Simulation summary

hydrolysis of the W–O bond in the WO3 cluster model WO2(OH)-OWO2OH by H2O in aqueous solution, hydrolysis in pure water, 6 additional explicit water molecules; ωB97M-V/C-PCM//B3LYP-D4 (remark: this method missed its lab check; the metal has fewer neighbors than in many solids, so may react far more easily than its film; the metal may hold too few waters; ωB97M-V's barriers on metals are below measured ones; forms with a further bridge, which can be much lower, were left out); Gibbs free energy barrier at 25 °C (largest rise from the reactants or any preceding minimum): 65.3 kJ/mol; log10 k (Eyring, per bond, k in s⁻¹, 25 °C, pure water): 1.4
TiSi2(131) surface step CH3CH2CH2CH(ad) → CH3CH2CH2C(ad) + H(ad) (Strukturbericht C54, Si/Ti-terminated, cell edges a < b < c); harmonic transition-state theory on optB88-vdW//rev-vdW-DF2 (remark: the same calculation in rev-vdW-DF2 missed its lab check on barriers); log10 of the rate constant of the forward reaction in s⁻¹ at 200 °C: 5.5; log10 of the rate constant of the forward reaction in s⁻¹ at 300 °C: 6.9; log10 of the rate constant of the forward reaction in s⁻¹ at 400 °C: 7.8; lg(k_rev/s⁻¹) at 300 °C, site-normalised, unit coverages: 8.0
zinc-blende GaAs, Mo at an interstitial site, total magnetic moment 1 μB for q = +1 and 0 μB for q = 0; HSE06 (remark: from an extrapolated curve; such barriers missed their lab check, and real ones can be far lower); hole capture barrier Eb (classical, CCD, initial charge state q = 0): 0.93 eV
WSe2, Se PKA, 2H polytype, bonded to 3 W, 168-atom cell at 0 K, r2SCAN+rVV10 lattice, recoil about 3° off [11-20] and 47° from a bonded neighbour, impact parameter 0.2 Å to the Se atom 3.3 Å ahead; r2SCAN molecular dynamics; maximum displacement of the primary knock-on atom after a recoil of 6.91 eV: 1.25 Å; maximum displacement of the primary knock-on atom after a recoil of 9.95 eV: 1.59 Å; maximum displacement of the primary knock-on atom after a recoil of 14.3 eV: 2.39 Å; maximum displacement of the primary knock-on atom after a recoil of 17.2 eV: 2.63 Å; maximum displacement of the primary knock-on atom after a recoil of 20.6 eV: 2.77 Å; maximum displacement of the primary knock-on atom after a recoil of 24.8 eV: 2.88 Å
beta-Si3N4 (P63/m), Si on N's site next to interstitial H, on the N site with 3 Si neighbours at a mean 1.74 Å, net spin 1 μB at charge -1 and 0 μB at charge -2, in a metastable form at charge -1; HSE06 (remark: one charge is never the lowest (negative U); the pair isn't bound at some charges); mass-weighted lattice relaxation ΔQ between the -1 and -2 charge states: 2.31 amu^½ Å; max. atomic displacement, -1/-2: 0.39 Å
gaseous SiF3(hfac), name: trifluoro(hexafluoroacetylacetonato)silane; G0W0@ωB97X-D3(BJ)//ωB97X-D3(BJ) (remark: not checked against measurements); binding energy of occupied level 23 counted down from the HOMO, degenerate levels counted once: 27.0 eV; binding energy of occupied level 24 counted down from the HOMO, degenerate levels counted once: 34.1 eV; binding energy of occupied level 25 counted down from the HOMO, degenerate levels counted once: 37.9 eV; binding energy of occupied level 26 counted down from the HOMO, degenerate levels counted once: 38.8 eV; binding energy of occupied level 27 counted down from the HOMO, degenerate levels counted once: 38.9 eV
clean m-ZrO2(001), etch step CH3Cl(g) → CH3 (on 1 O) + Cl (on 2 Zr) (CH3Cl breaking its C-Cl bond), surface area of 1.07 nm² per cell; r2SCAN+rVV10 (remark: not checked against measurements; the surface is metastable, as it has a lower form); activation energy Ea, referenced to the adsorbed state: 1.78 eV; transition-state energy relative to the separated reactants: 0.90 eV; energy barrier for the back reaction: 2.91 eV
amorphous multicomponent oxide with In, Ga and Zn cations in a mole ratio of 1:3:6, Zn atom (bonded to 4 O; 3.73 Å from the defect) at an O vacancy holding one H (charge -1; as H on metal; the missing O was bonded to 1 Ga and 2 Zn; nearest metals Ga at 1.8 Å, Zn at 1.9 Å, Zn at 2.5 Å, Ga at 2.9 Å and Zn at 3.4 Å); r2SCAN (remark: such values missed their lab check; a learned potential made the glass; it may ionize in a larger cell; metals trap two of the electrons, and in HSE06 such forms are almost never as stable as charge +1); nuclear quadrupole coupling constant C_Q of ⁶⁷Zn: -16.4 MHz; electric field gradient asymmetry parameter: 0.65
bulk Ga2O3 (C2/m), etch reaction 1/2 Ga2O3(s) + 3 iPrOH(g) → Ga(OiPr)3(g) + 1.5 H2O(g); HSE06-D3(BJ)//r2SCAN+rVV10 (remark: only r2SCAN+rVV10 has a lab check's verdict); overall reaction energy per atom removed: 1.87 eV
non-crystalline Ga-Zn oxide of metal composition Ga:Zn = 1:2, Zn atom (bonded to 5 O; 2.71 Å from the defect) at interstitial H (charge +1; as a hydroxyl; nearest metals Zn at 2.3 Å, Zn at 2.4 Å, Ga at 2.6 Å, Zn at 2.7 Å and Zn at 3.1 Å); LAK on r2SCAN geometries (remark: such values missed their lab check; a learned potential made the glass; includes a lasting rearrangement of the glass; the sign means little, as η is near 1); nuclear quadrupole coupling constant C_Q of ⁶⁷Zn: 8.1 MHz
fluorinated monoclinic HfO2(-111), with 18.3 F per nm², one impact of a neutral 25 eV Ar atom, incident at 30° from the normal, on a line that passes 1.72 Å from F 1.0 Å above the top and 1.09 Å from Hf 0.5 Å below the top, slab at 0 K, depths below the host's highest atom, negative above it; r2SCAN molecular dynamics (remark: one trajectory, not a mean); increase in potential energy at t = 34.3 fs: 9.79 eV; increase in potential energy at t = 40.3 fs: 10.53 eV; increase in potential energy at t = 63.5 fs: 11.60 eV; increase in potential energy at t = 95.8 fs: 13.40 eV; increase in potential energy at t = 149.5 fs: 11.53 eV; increase in potential energy at t = 185.5 fs: 9.42 eV
HfZrO4 (Pc, no. 7), complex of a C-on-O substitution and a Ti-on-Hf substitution, polar orthorhombic phase, Hf and Zr in alternate (001) planes, charge +2, at a 3-fold site of O, C1 symmetry, local vibrational mode: the only one; HSE06 at r2SCAN's lattice (remark: its lab check passed, but had no case like this); harmonic wavenumber: 998 cm^-1
reactant complex of the gas-phase abstraction Mo((CH3)3CN)2Cl2 + CH3 → Mo(CH3C(CH2)(CH3)N)((CH3)3CN)Cl2 + CH4, 2S+1 = 2; PBE0-D3(BJ)//ωB97X-D3(BJ) (remark: not checked against measurements); enthalpy at 298 K with respect to the infinitely separated reactants: -6.4 kJ/mol
interstitial O in amorphous In-Ga-Zn oxide (In:Ga:Zn = 1:1:4), at a site where it rests at charge 0 as a peroxide ion, with O bonded to Zn at 2.00 Å, In at 2.20 Å, and O bonded to Zn at 1.97 Å, Zn at 1.99 Å, Fermi level at the conduction band minimum, against ½O2; DD-PBE0 (remark: a learned potential made the glass; not checked against measurements, and a related check on crystals missed; one site in one model; includes a lasting rearrangement of the glass); defect formation energy, q = -2: -2.07 eV
CoSi2 (Fm-3m), Bi on Si's site; RPBE on r2SCAN geometries (remark: not checked against measurements); Bi impurity formation energy, referenced to bulk Bi and bulk Si: 3.24 eV
amorphous multicomponent oxide with In, Ga and Zn cations in a mole ratio of 2:3:1, Ga atom (bonded to 5 O; to 4 O without the defect; 3.71 Å from the defect) at an O vacancy (charge +2; the missing O was bonded to 2 In, 1 Ga and 1 Zn; nearest metals In at 2.3 Å, Zn at 2.3 Å, In at 2.9 Å, Ga at 2.9 Å and Ga at 3.4 Å); LAK on r2SCAN geometries (remark: such values missed their lab check; a learned potential made the glass); ⁷¹Ga quadrupole coupling constant (C_Q): 8.5 MHz
Rh(CH2CHCH2)3(a) → Rh(CH2CHCH2)2(CH2CHCH)(a) + H(a) on the Rh(111) surface with a preadsorbed oxygen density of 10.2 atoms/nm², in-plane cell area 1.57 nm²; rev-vdW-DF2 (remark: this method missed its lab check on clean surfaces' barriers; an adsorbed state may be short-lived); activation barrier relative to the adsorbed reactant: 0.70 eV
Al(CH3)3 on Al-terminated ZrAl3(110) with the ZrAl₃-type (D0₂₃) structure; detailed balance with unit sticking on optB88-vdW//rev-vdW-DF2 (remark: the same calculation in rev-vdW-DF2 missed its lab check on binding energies; some starts fell apart, so it may be short-lived); log10 k_des(200 °C) in s⁻¹: 6.4; log10 k_des(300 °C) in s⁻¹: 8.4; log10 k_des(400 °C) in s⁻¹: 9.8
the first transition state in the aqueous cleavage of the Si-O bond of Si(CH3)(OH)2-OSiH3 (a cluster model of a low-k organosilicate) by OH⁻, 1 further explicit water, etchant at 1 mol/L, associative path; at this point: Si-O forms and H transfer; ωB97M-V/SMD//B3LYP-D4; Si(central)–O(leaving) Wiberg index: 0.61; partial charge on the central Si from IAO population analysis: 1.79 e; IAO partial charge of the leaving oxygen atom: -1.04 e; WBI(Si–O, forming): 0.23
non-crystalline Ga-Zn oxide of metal composition Ga:Zn = 1:5, O atom (bonded to 2 Ga and 1 Zn; to 2 Ga and 2 Zn without the defect; 2.79 Å from the defect) at an O vacancy holding two H (charge 0; as two H on metals; the missing O was bonded to 2 Ga and 1 Zn; nearest metals Ga at 1.8 Å, Zn at 2.0 Å, Ga at 2.8 Å, Zn at 3.2 Å and Zn at 3.3 Å); LAK on r2SCAN geometries (remark: such values missed their lab check; a learned potential made the glass; includes a lasting rearrangement of the glass; the sign means little, as η is near 1); ¹⁷O quadrupolar coupling constant C_Q: -4.92 MHz
zinc–oxygen bond breaking in Zn(OH)(H2O)2–OZn(OH)(H2O)2 on reaction with HBr in water (cluster model of an oxide of indium, gallium, zinc or tin, for example IGZO or ITO), microsolvated by 3 additional waters, etchant at 1 mol L⁻¹ with its components already associated, alternative to the lowest-energy path found, new group first adds to the metal; ωB97M-V/C-PCM//B3LYP-D4 (remark: this method missed its lab check; rough, as a constrained structure stands in for a saddle; the metal has fewer neighbors than in many solids, so may react far more easily than its film; the metal may hold too few waters; ωB97M-V's barriers on metals are below measured ones; forms with a further bridge, which can be much lower, were left out); Gibbs free energy barrier at 25 °C (largest rise from the reactants or any preceding minimum): 55.8 kJ/mol
cubic-phase TaN (100) surface, bare before adsorption, with 15.6 × 10¹⁴ F atoms/cm² adsorbed, removal of one surface atom as TaF(g), surface area of 0.77 nm² per cell; rev-vdW-DF2//r2SCAN+rVV10 (remark: not checked against measurements; a rebuilt layer, which a real surface needn't reach; an upper bound; r2SCAN+rVV10's magnetism here may be an artefact; the slab may be too thin; the starting surface has a lower form); energy of removal at the most favourable site found, using surface ligands where any are needed: 8.00 eV
amorphous InGaZnO4 with a low mass density of 5.24 g cm⁻³, O atom (bonded to 1 In, 1 Ga and 1 Zn; 2.97 Å from the defect) at an O vacancy with one H 2.8 Å away (charge -1; as H on metal; the missing O was bonded to 2 Ga and 2 Zn; the metals nearest to the vacant site are Ga at 1.5 Å, Ga at 1.6 Å, Zn at 2.5 Å, Zn at 2.8 Å and Ga at 3.6 Å); r2SCAN (remark: not checked against measurements; a learned potential made the glass; metals trap two of the electrons, and in HSE06 such forms are almost never as stable as charge +1; without the cell's charged background, about 0.2 eV higher per unit of positive charge; with the core hole its sign may differ); initial-state ΔBE(O 1s) vs. the O mean in the defect-free film: -0.76 eV; initial-state chemical shift of the O 1s XPS binding energy from the same atom's defect-free value: -0.42 eV
additional He atom in a-Ru50Ta50, in one cell, at the most stable site, with nearby atoms Ta 1.89, Ta 2.22, Ru 2.37 Å away; r2SCAN (remark: a learned potential made the glass); helium vibrational wavenumber in the fixed host (lowest of three modes): 400 cm^-1; middle of the three He normal-mode frequencies in a rigid host: 420 cm^-1; ν_max of the three He modes (host fixed): 754 cm^-1